We ran r2SCAN+U on tetragonal BaPr2CuO5 (P4/mbm, no. 127) and found that its mean atoms-in-molecules (AIM) charge on Ba is 1.55 e, its mean atoms-in-molecules (AIM) charge on Pr is 2.14 e, its mean atoms-in-molecules (AIM) charge on Cu is 1.02 e and its mean atoms-in-molecules (AIM) charge on O is -1.37 e.

When monoclinic MnSnF4 (C2, no. 5) is calculated with r2SCAN+U+rVV10, the number of 3d electrons per manganese atom in filled states is 5.1, the band center ε_3d − E_VBM of occupied Mn states is -1.76 eV, the number of 5s electrons per tin atom in filled states is 1.7, the band center ε_5s − E_VBM of occupied Sn states is -3.63 eV, the number of 5p electrons per tin atom in filled states is 0.9 and the band center ε_5p − E_VBM of occupied Sn states is -3.91 eV.